{"formula": "Ti2V3P5", "sg": "Cmcm", "xc": "r2SCAN+rVV10", "largest atomic moment [μB]": 1.28, "lead of parallel spins over the best other order [meV per magnetic atom]": -54}
{"formula": "CoVWN4", "sg": "Pmma", "xc": "r2SCAN", "net magnetic moment [μB per atom]": 0.29}
{"formula": "Ti2CN", "sg": "R-3m", "xc": "r2SCAN", "volume [Å³ per atom]": 9.8}
{"formula": "BiThPaO6", "sg": "Imm2", "case": "wavelength: 589", "xc": "HSE06 with independent particles, at 589 nm", "refractive index at 589 nm, if that lies below the direct gap, on HSE06's bands": 2.29, "birefringence at 589 nm, if that lies below the direct gap, on HSE06's bands": 0.040}
{"formula": "CsAuSn2", "sg": "Fd-3m", "xc": "r2SCAN", "density [g/cm³]": 6.81, "energy above competing phases [meV/atom]": 27, "cohesive energy [eV/atom]": 2.95, "states at Fermi level [per eV per atom]": 0.25}
{"formula": "ScGa4N5", "sg": "R3m", "xc": "r2SCAN", "volume [Å³ per atom]": 11.3}
{"formula": "Ti2SeS2", "sg": "C2/m", "xc": "HSE06+D3", "density [g/cm³]": 4.65}
{"formula": "RbFe3Mo2O11", "sg": "P321", "xc": "r2SCAN+U", "density [g/cm³]": 3.99, "energy above competing phases [meV/atom]": 84}
{"formula": "AuInHfF6", "sg": "P21/c", "xc": "r2SCAN", "density [g/cm³]": 7.48, "energy above competing phases [meV/atom]": 52, "cohesive energy [eV/atom]": 5.01, "states at Fermi level [per eV per atom]": 0.04}
{"formula": "MnInAl2", "sg": "P4/nmm", "xc": "r2SCAN", "volume [Å³ per atom]": 18.3}
{"formula": "NiSi2S5", "sg": "Pnma", "case": "no spin", "xc": "r2SCAN+rVV10", "volume [Å³ per atom]": 20.5}
{"formula": "Co2MnO5(OH)", "sg": "Cm", "xc": "r2SCAN+rVV10", "volume [Å³ per atom]": 8.2}
{"formula": "Fe3Zn", "sg": "P63/mmc", "xc": "PBEsol", "density [g/cm³]": 8.64, "energy above competing phases [meV/atom]": 94, "states at Fermi level [per eV per atom]": 1.22}
{"formula": "Ba3Nb2Mo2O12", "sg": "Fdd2", "xc": "r2SCAN", "density [g/cm³]": 6.24, "cohesive energy [eV/atom]": 6.23, "states at Fermi level [per eV per atom]": 0.113}
{"formula": "FrPtTlSb2", "sg": "Cmcm", "case": "(1 3 0) facet", "xc": "r2SCAN", "surface energy [J/m²]": 0.13}
{"formula": "ScTeI7", "sg": "P-1", "xc": "r2SCAN+rVV10", "density [g/cm³]": 4.91, "energy above competing phases [meV/atom]": 2, "cohesive energy [eV/atom]": 2.59}